DFT results

SnO₂ (space group P2₁/c, #14)
functional: SG4
remark: doubtful
m_h* (harmonic average over directions): 3.390 m₀

ordered Hf₀.₅Ti₀.₅O₂ (space group Pmmn, #59)
functional: r2SCAN
remark: doubtful
m_h* (harmonic average over directions): 1.219 m₀